## pristine W(110), tetrakis(dimethylamido)hafnium adsorbed on a full inhibitor layer of benzaldehyde (bound by benzaldehyde → C7H5O* + ½ H2; 2.0 per nm²), A = 1.48 nm² per cell
transition-state theory on optB88-vdW//r2SCAN+rVV10 results
remark: not checked against measurements; with estimated vibrations
log10 of the molecular desorption rate constant in s⁻¹ at 150 °C: 11.5

## non-crystalline Si3N4 with 4.3 surface NH2 and 4.3 surface NH per square nanometer, reaction N-H* + MoCl5 → N-MoCl4* + HCl at a full inhibitor layer of acetylacetone (enol) (bound by Hacac + NH2* → C5H7O2* + NH3; 3.4 per nm²), less one molecule per cell,, A = 1.16 nm² per cell
r2SCAN+rVV10 results
remark: not checked against measurements; from a constrained structure, not a true saddle; its edge-sharing tetrahedra may be unusually reactive; one patch of a glass that a learned potential made; the slab has a lower form; the true top may be higher
ETS relative to the separated reactants: 0.11 eV
ΔE‡ (from the adsorbed state): 1.62 eV
ΔE‡ shift of the TS level by the inhibitor (inhibited − uninhibited, best site on each): 1.10 eV

## bare Ge(100), with buckled dimers (p(2×2)), recoil ejection of Ge from the surface, kick 25° from the outward normal at a random open azimuth to the Ge atom, which has 3 Ge-Ge bonds to the surface and is outermost, 1.28 nm² cell at 0 K
RPBE on r2SCAN geometries results
remark: the same calculation in r2SCAN missed its lab check on differences between elements' cohesive energies
ΔE for removal of neutral Ge to infinity (all atoms frozen): 4.39 eV

## vapor-phase oxidative addition (OA) step Co(CH2CHCH2)(CO)2 + H2 → CoH2(CH2CHCH2)(CO)2
ωB97X-D3(BJ) results
Hirshfeld charge of Co in the first reactant: -0.01 e
second-reactant H-H bond length for the bond that reacts: 0.76 Å
Mayer bond order of the reacting H–H bond in the second reactant: 1.00

## gaseous MoO2Cl2(SMe2), name: dichloro(dimethyl sulfide)dioxomolybdenum
ωB97X-D3(BJ) results
central atom–ligand distance d(Mo–O): 1.669 Å
distance from the Mo centre to the nearest ligand Cl atom: 2.280 Å
longest Mo–Cl distance from the central atom to a ligand: 2.335 Å
Mo–S interatomic distance: 2.590 Å
angle subtended at Mo by two Cl atoms: 90 degrees
smallest angle between Mo–Cl and Mo–O bonds at the same Mo atom: 104 degrees

## Mo (space group Im-3m), freestanding 0.89 nm (110) film, 4 ML, T = 300 K, I ∥ [1-1-1]
PBEsol + non-self-consistent spin-orbit coupling on rescaled r2SCAN geometries results
remark: not checked against measurements
ballistic conductance per unit width: 18.9 G₀/nm
specific ballistic conductance Gb/A: 1.66 ×10¹⁵ S/m²
(G_bal/A)/(G_bal/A)_bulk: 1.30
bulk-normalized conductivity (CRTA, same τ as bulk): 1.04

## PdCd (space group P4/mmm), structure optimized with r2SCAN
r2SCAN with spin–orbit coupling results
ρ₀λ product along a (constant mean free path approximation): 14.7 ×10⁻¹⁶ Ω m²
ρλ along the c axis at constant λ: 8.51 ×10⁻¹⁶ Ω m²
resistivity-mean free path product ρλ in the constant-λ approximation (from the orientationally averaged conductivity): 11.8 ×10⁻¹⁶ Ω m²

## wurtzite AlN with Ca on 8.33% of the cation sites and Hf on 8.33% of the cation sites, (0001) film at +1% biaxial strain, one quasi-random Al40Ca4Hf4N48 cell, single domain
r²SCAN results
remark: not checked against measurements
stiffness coefficient C11: 317 GPa
stiffness coefficient C12: 126 GPa
stiffness coefficient C13: 113 GPa
stiffness coefficient C33: 267 GPa
stiffness coefficient C44: 106 GPa